DFT results

## Mg4Ir2GeSi (space group P-6m2), Ga substituting for Ge, 1 in 4
DFT (PBEsol) results
substitutional energy: 0.21 eV